DFT results

At the band alignment in G0W0 (on r²SCAN's bands) level, the (210) surface of Cd2SiO4 (space group Pnma) shows a quasiparticle ionisation energy (IE) from G_0W_0 of 8.48 eV and a one-shot GW electron affinity at the most stable facet of 4.17 eV. At the r2SCAN level, marcasite-type As$_{2}$Ru (space group Pnnm, no. 58) shows a shear modulus of elasticity of 119 GPa and an E of 288 GPa. At the r²SCAN+U level, a neutral vanadium monovacancy in calcite-type BO$_{3}$V (space group R-3c, no. 167) (V-rich limit) shows an energy of formation of 7.05 eV. At the r2SCAN level, Al$_{7}$Cu (space group Fm-3m, no. 225) shows an average formation energy E$_{f}$ for a vacancy set of 0.72 eV.